Computed values

[DFT-HSE06] Pb(AsF6)2 [P-4m2]: calculated band gap = 7.3 eV
[DFT-HSE06] C12H12Br2CdN2O2 [P-1]: calculated band gap = 3.5 eV
[DFT-HSE06] K3CrO4 [Fmm2]: calculated band gap = 2.5 eV
[DFT-HSE06] CuCr4RhSe8 [F-43m]: calculated band gap = 0.0 eV
[DFT-r2SCAN] Pd4InSi [Pnma]: calculated band gap = 0.0 eV
[DFT-HSE06] Cs2ReCl6 [Fm-3m]: calculated band gap = 3.0 eV
[DFT-HSE06] RbK2In3F12 [R-3m]: calculated band gap = 6.7 eV
[DFT-HSE06] C18H5F5 [P-1]: calculated band gap = 2.9 eV